{"compound": "Mg3ScO4", "space_group": "Pm-3m, #221", "system": "(100) surface", "method": "r2SCAN meta-GGA", "chlorine adsorption energy calculated with the r²SCAN functional [eV]": -2.99}
{"compound": "Ti4N5", "space_group": "I4/m, #87", "method": "r2SCAN meta-GGA", "remark": "−1.32 eV on another face", "chlorine adsorption energy calculated with the r²SCAN functional [eV]": -0.99}
{"compound": "HfTaSe4", "space_group": "Pm, #6", "system": "(001) surface, slab: large", "method": "r2SCAN meta-GGA", "chlorine adsorption energy calculated with the r²SCAN functional [eV]": 0.50}
{"compound": "Zr6Co23", "space_group": "Fm-3m, #225", "system": "(100) surface", "method": "r2SCAN meta-GGA", "chlorine adsorption energy calculated with the r²SCAN functional [eV]": -2.837}
{"compound": "Ti3NiAl2N", "space_group": "Fd-3m, #227", "system": "(111) surface", "method": "r2SCAN meta-GGA", "chlorine adsorption energy calculated with the r²SCAN functional [eV]": -3.069}
{"compound": "scheelite-type KRuO4", "system": "(001) surface", "method": "r2SCAN meta-GGA", "chlorine adsorption energy calculated with the r²SCAN functional [eV]": 0.77}
{"compound": "TlCu2O2", "space_group": "Pbcm, #57", "system": "(010) surface", "method": "r2SCAN meta-GGA", "chlorine adsorption energy calculated with the r²SCAN functional [eV]": -0.26}
{"compound": "ZrNiBC", "space_group": "P4/nmm", "system": "(001) surface, slab: large", "method": "r2SCAN meta-GGA", "chlorine adsorption energy calculated with the r²SCAN functional [eV]": -1.44}
{"compound": "τ-Mo2Co21B6", "system": "(111) surface", "method": "r2SCAN meta-GGA", "chlorine adsorption energy calculated with the r²SCAN functional [eV]": -1.824}
{"compound": "Cu2TiAl", "space_group": "Fm-3m, #225", "system": "(110) surface", "method": "r2SCAN meta-GGA", "chlorine adsorption energy calculated with the r²SCAN functional [eV]": -2.198}
{"compound": "TiGeSb", "space_group": "P4/nmm, #129", "system": "(001) surface", "method": "r2SCAN meta-GGA", "chlorine adsorption energy calculated with the r²SCAN functional [eV]": -0.669}
{"compound": "MnCoAl2", "space_group": "P4/mmm, #123", "system": "(102) surface", "method": "r2SCAN meta-GGA", "chlorine adsorption energy calculated with the r²SCAN functional [eV]": -1.616}
{"compound": "antifluorite Mg2Sn", "space_group": "Fm-3m", "system": "(111) surface", "method": "r2SCAN meta-GGA", "chlorine adsorption energy calculated with the r²SCAN functional [eV]": -1.25}
{"compound": "Ag8Al", "space_group": "I4/mmm, #139", "system": "(301) surface, slab: large", "method": "r2SCAN meta-GGA", "chlorine adsorption energy calculated with the r²SCAN functional [eV]": -1.25}
{"compound": "Ti4N", "space_group": "Cmmm, #65", "system": "(110) surface, slab: large", "method": "r2SCAN meta-GGA", "chlorine adsorption energy calculated with the r²SCAN functional [eV]": -3.02, "E_ads of OH (r2SCAN) [eV]": -2.90, "r2SCAN adsorption energy of Cl relative to that of OH [eV]": -0.118}
{"compound": "TiCu2P", "space_group": "I4_1/amd, #141", "method": "r2SCAN meta-GGA", "chlorine adsorption energy calculated with the r²SCAN functional [eV]": -1.555}